First-principles data

crystal & symmetry & case & functional & result \\
\hline
Mg3Nb2O8 & Cmce & Co on Mg's site, site 8e at 0.25 0.13 0.25 & r²SCAN with HSE06 band edges & E(1-/2-) - E_VBM 5.64 eV; E_CBM - E(1-/2-) 0.47 eV; E(2-/3-) - E_VBM 6.09 eV; E_CBM - E(2-/3-) 0.02 eV \\
Ag10Si3S11 & P-1 & hydrogen interstitial defect & r²SCAN with HSE06 band edges & E(1+/1-) - E_VBM 1.23 eV; E_CBM - E(1+/1-) 0.78 eV \\